Computed values

1. diffusion of Si along the (20-21)[1-210] symmetric tilt GB in hcp Ru: GGA-PBEsol (remark: the same calculation in r2SCAN missed its lab check) substitutional Si energy relative to the most stable Si site there 0.00 eV, energy of the Si_Ru–V_Ru pair relative to the most stable Si state there 1.78 eV